First-principles data

amorphous InGaZnO4 (cooled at 270 K/ps), O atom (bonded to 2 Ga and 1 Zn; 3.40 Å from the defect) at interstitial H (charge -1; as H on metal; nearest metals Ga at 1.6 Å, Zn at 2.5 Å, Zn at 2.8 Å, Ga at 3.1 Å and Ga at 3.2 Å) / r2SCAN (remark: such values missed their lab check; a learned potential made the glass; usually not the lowest form at this charge) / quadrupole coupling C_Q of ¹⁷O: 5.96 MHz / field-gradient asymmetry η: 0.63